H_i defect in amorphous In-Zn oxide, cation ratio In:Zn = 1:2, site average; DD-PBE0 (remark: a learned potential made the glass; not checked against measurements); smallest single-jump barrier for the proton to move to another O, charge +1 0.81 eV
two H at a single O vacancy site in amorphous Ga Zn oxide with Ga and Zn in the atomic ratio 1:2, site average; HSE06 (remark: a learned potential made the glass; not checked against measurements); lowest barrier for a single H hop between metal atoms, charge state 0 0.63 eV; lowest single-step barrier from two metal-bound H atoms to one metal-bound H and a hydroxyl in charge state 0 1.53 eV; lowest single-step barrier for H2 formation from two metal-bound H atoms in charge state 0 1.54 eV
one H sitting in an O vacancy of amorphous In-Ga oxide having In:Ga = 1:1, site average; r2SCAN (remark: a learned potential made the glass; not checked against measurements; in r2SCAN it would probably ionise first at some sites); minimum one-step migration barrier of H from a metal cation to a lattice oxygen, giving OH, in the +1 charge state 1.15 eV; lowest barrier for a single H hop between metal atoms, charge state +1 1.55 eV
two H at a single O vacancy site in amorphous In Zn oxide with In and Zn in the atomic ratio 1:5, site average; HISS (remark: a learned potential made the glass; not checked against measurements; in r2SCAN it would probably ionise first at some sites; a larger cell would probably lower r2SCAN's barrier at most sites); lowest single-step barrier for H2 formation from two metal-bound H atoms in charge state 0 1.67 eV
H_O in low-density a-InGaZnO4 (5.53 g/cm³), site average; r2SCAN (remark: a learned potential made the glass; not checked against measurements); lowest barrier for a single H hop between metal atoms, charge state +1 1.39 eV; minimum one-step migration barrier of H from a metal cation to a lattice oxygen, giving OH, in the +1 charge state 1.08 eV
hydrogen interstitial (H_i) in a-In-Ga-Zn-O with In:Ga:Zn = 1:2:1, 3-site average, 1 In around the site; HSE06 (remark: a learned potential made the glass; not checked against measurements; in r2SCAN it would probably ionise first at some sites); lowest barrier for a single H hop between metal atoms, charge state -1 0.76 eV
H_i defect in amorphous In-Ga oxide, cation ratio In:Ga = 2:1, 12-site average, 2 In around the site; HSE06 (remark: a learned potential made the glass; not checked against measurements; in r2SCAN it would probably ionise first at some sites); lowest barrier for a single H hop between metal atoms, charge state -1 0.85 eV
an O vacancy holding two H in amorphous Ga-Zn oxide (Ga:Zn = 2:1), mean over sites; r2SCAN (remark: a learned potential made the glass; not checked against measurements); lowest barrier for a single H hop between metal atoms, charge state 0 0.84 eV; lowest single-step barrier for H2 formation from two metal-bound H atoms in charge state 0 1.33 eV; lowest single-step barrier from two metal-bound H atoms to one metal-bound H and a hydroxyl in charge state 0 1.72 eV
H_i defect in amorphous Ga-Zn oxide, cation ratio Ga:Zn = 5:1, 3-site mean, nearest metal neighbours of the hydroxyl O: 2 Ga, 1 Zn; HSE06 (remark: a learned potential made the glass; not checked against measurements); smallest single-jump barrier for the proton to move to another O, charge +1 0.69 eV
H_i defect in amorphous In-Ga oxide, cation ratio In:Ga = 1:2, site average; DD-PBE0 (remark: a learned potential made the glass; not checked against measurements; in r2SCAN it would probably ionise first at some sites); lowest barrier for a single H hop between metal atoms, charge state -1 0.92 eV
H_i defect in amorphous In-Zn oxide, cation ratio In:Zn = 1:1, 9-site mean, nearest metal neighbours of the hydroxyl O: 2 In, 1 Zn; HSE06 (remark: a learned potential made the glass; not checked against measurements); smallest single-jump barrier for the proton to move to another O, charge +1 0.63 eV
hydrogen interstitial (H_i) in a-In-Ga-Zn-O with In:Ga:Zn = 5:1:3, site average; HISS (remark: a learned potential made the glass; not checked against measurements); smallest single-jump barrier for the proton to move to another O, charge +1 0.79 eV
two H at a single O vacancy site in amorphous In Zn oxide with In and Zn in the atomic ratio 5:1, site average; DD-PBE0 (remark: a learned potential made the glass; not checked against measurements); lowest barrier for a single H hop between metal atoms, charge state 0 0.71 eV
hydrogen interstitial (H_i) in a-In-Ga-Zn-O with In:Ga:Zn = 2:1:1, site average; DD-PBE0 (remark: a learned potential made the glass; not checked against measurements; only 8 of 32 sites gave a value; in r2SCAN it would probably ionise first at some sites; a larger cell would probably lower r2SCAN's barrier at most sites); minimum one-step migration barrier of H from a metal cation to a lattice oxygen, giving OH, in the -1 charge state 1.18 eV
interstitial H in amorphous In-Ga-Zn oxide (In:Ga:Zn = 2:1:3), mean over 5 sites with 2 Zn around the site; HSE06 (remark: a learned potential made the glass; not checked against measurements; in r2SCAN it would probably ionise first at some sites); lowest barrier for a single H hop between metal atoms, charge state -1 0.86 eV
an O vacancy in amorphous In-Ga-Zn oxide (In:Ga:Zn = 1:3:2), mean over sites; HISS (remark: a learned potential made the glass; not checked against measurements; in r2SCAN it would probably ionise first at most sites; a larger cell would probably lower r2SCAN's barrier at some sites); minimum single-hop barrier for vacancy migration, q = 0 1.54 eV
interstitial H in amorphous In-Ga-Zn oxide (In:Ga:Zn = 3:1:2), mean over sites; HSE06 (relaxed in HSE06) (remark: a learned potential made the glass; not checked against measurements); smallest single-jump barrier for the proton to move to another O, charge +1 0.70 eV
doubly H-occupied O vacancy in amorphous indium gallium zinc oxide (In:Ga:Zn = 2:3:1), site average; DD-PBE0 (remark: a learned potential made the glass; not checked against measurements; in r2SCAN it would probably ionise first at some sites; a larger cell would probably lower r2SCAN's barrier at some sites); lowest single-step barrier for H2 formation from two metal-bound H atoms in charge state 0 1.50 eV
missing oxygen atom in amorphous In-Ga-Zn oxide with In, Ga and Zn in the atomic ratio 1:1:4, site average; HSE06 (relaxed in HSE06) (remark: a learned potential made the glass; not checked against measurements); minimum single-hop barrier for vacancy migration, q = +2 0.63 eV
H_i defect in amorphous Ga-Zn oxide, cation ratio Ga:Zn = 1:1, mean over 5 sites with 2 Ga around the hydroxyl's O; HSE06 (remark: a learned potential made the glass; not checked against measurements); smallest single-jump barrier for the proton to move to another O, charge +1 0.68 eV
hydrogen interstitial (H_i) in a-In-Ga-Zn-O with In:Ga:Zn = 3:1:1, mean over 7 sites in a 1 In + 1 Zn environment; HSE06 (remark: a learned potential made the glass; not checked against measurements; in r2SCAN it would probably ionise first at some sites); lowest barrier for a single H hop between metal atoms, charge state -1 0.67 eV
an O vacancy in amorphous In-Ga oxide (In:Ga = 1:5), mean over sites; HSE06 (relaxed in HSE06) (remark: a learned potential made the glass; not checked against measurements); minimum single-hop barrier for vacancy migration, q = +2 0.70 eV
interstitial H in amorphous In-Ga-Zn oxide (In:Ga:Zn = 4:2:3), mean over 3 sites with 3 In around the hydroxyl's O; HSE06 (remark: a learned potential made the glass; not checked against measurements); smallest single-jump barrier for the proton to move to another O, charge +1 0.75 eV
doubly H-occupied O vacancy in amorphous indium gallium zinc oxide (In:Ga:Zn = 10:1:1), site average; HSE06 (remark: a learned potential made the glass; not checked against measurements; in r2SCAN it would probably ionise first at some sites); lowest barrier for a single H hop between metal atoms, charge state 0 0.96 eV
one H sitting in an O vacancy of amorphous In-Ga oxide having In:Ga = 3:1, site average; HSE06 (relaxed in HSE06) (remark: a learned potential made the glass; not checked against measurements; in r2SCAN it would probably ionise first at some sites); minimum one-step migration barrier of H from a metal cation to a lattice oxygen, giving OH, in the +1 charge state 1.21 eV; lowest barrier for a single H hop between metal atoms, charge state +1 1.59 eV
an O vacancy holding two H in amorphous In-Ga-Zn oxide (In:Ga:Zn = 4:1:1), mean over sites; HISS (remark: a learned potential made the glass; not checked against measurements; in r2SCAN it would probably ionise first at some sites); lowest barrier for a single H hop between metal atoms, charge state 0 1.03 eV
interstitial molecular H2 in amorphous Ga2O3, mean over sites next to voids; HSE06 (relaxed in HSE06) (remark: a learned potential made the glass; not checked against measurements); minimum ΔE‡ for H2 → M–H + OH in one hop (charge state 0) 0.91 eV; lowest single-jump migration energy E_m of H2 (charge 0) 1.39 eV
an O vacancy holding two H in amorphous In-Zn oxide (In:Zn = 1:3), mean over sites; DD-PBE0 (remark: a learned potential made the glass; not checked against measurements; in r2SCAN it would probably ionise first at some sites; a larger cell would probably lower r2SCAN's barrier at most sites); lowest single-step barrier for H2 formation from two metal-bound H atoms in charge state 0 1.31 eV
interstitially incorporated H2 molecule in amorphous indium-zinc oxide (In:Zn molar ratio of 2:1), mean over sites next to voids; r2SCAN (remark: a learned potential made the glass; not checked against measurements; only 4 of 8 sites gave a value); lowest single-hop barrier (charge 0, from one H on metal and a hydroxyl to H2) 0.59 eV; minimum ΔE‡ for H2 → M–H + OH in one hop (charge state 0) 0.54 eV; lowest single-jump migration energy E_m of H2 (charge 0) 0.89 eV
an O vacancy holding one H in amorphous In-Ga-Zn oxide (In:Ga:Zn = 2:1:2), mean over sites; HISS (remark: a learned potential made the glass; not checked against measurements); lowest barrier for a single H hop between metal atoms, charge state +1 1.88 eV
one H atom captured by and sitting in an O vacancy of amorphous In2O3, site average; HSE06 (remark: a learned potential made the glass; not checked against measurements; in r2SCAN it would probably ionise first at some sites); minimum one-step migration barrier of H from a metal cation to a lattice oxygen, giving OH, in the +1 charge state 1.23 eV